Calculated properties

We ran r2SCAN+rVV10 on an unsupported 6-cation-layer (001) slab cleaved from ferroelectric o-Hf0.5Zr0.5O2 (Pca21) (polar axis: c, cation order: alternating Hf/Zr planes, cell: 1×2 (53 Å²), positive face: 1 F⁻ added per cell, negative face: 1 O replaced with F per cell) (remark: not checked against measurements; the k-mesh can miss a band edge) and found that its electron affinity (from the bulk band edge, polarization's negative face) is 3.25 eV.
We ran one-shot HSE06 on r2SCAN+rVV10 orbitals and geometries on an unsupported 6-cation-layer (001) slab cleaved from ferroelectric o-HfO2 (Pca21) (polar axis along c, 1×2 cell, F⁻ adsorption on the positive face and F-for-O substitution on the negative face, 3 of each per 52 Å² cell) (remark: not checked against measurements; it may have no barrier to the lower form; only metastable; the k-mesh can miss a band edge) and found that its electron affinity (polarization's negative face) is 2.66 eV.